First-principles data

We ran r²SCAN on orthorhombic La2Pd3Ge5 (Ibam) and found that its C44 is 53.2 GPa, its C55 is 44.4 GPa and its C66 is 61.2 GPa. We ran r²SCAN on monoclinic Ca2Au3Ga (Cm) and found that its C44 is 19.6 GPa, its C55 is 25.3 GPa, its C66 is 25.5 GPa, its C15 is 7.5 GPa, its C25 is 17.9 GPa and its C35 is 6.5 GPa.